Q: What does LDA give for α-Co (No. 194) (remark: doubtful)?
A: The density of states within about 0.2 eV of the Fermi energy is 0.960 states/eV per atom, the avg. Fermi velocity vF is 3.384 10⁵ m/s and the spin polarization ratio near the Fermi energy is -34.36 %.

Q: What does GGA-PBE give for Ni₂₀Nb₃B₆ (No. 225)?
A: The atomic volume is 10.2 Å^3/atom.